Simulation summary

* Pb₂Cs₃I₂Br₅ in I4/mmm: r2SCAN+rVV10, under hydrostatic pressure bulk modulus under hydrostatic pressure 17 GPa
* potassium tribromide in Pnnm: r2SCAN+rVV10, under hydrostatic pressure bulk modulus under hydrostatic pressure 12 GPa
* Pb₂NaSbTe₄ in C2/m: r2SCAN+rVV10, under hydrostatic pressure bulk modulus under hydrostatic pressure 35 GPa
* tetragonal thallium pertechnetate: r2SCAN+rVV10, under hydrostatic pressure bulk modulus under hydrostatic pressure 30 GPa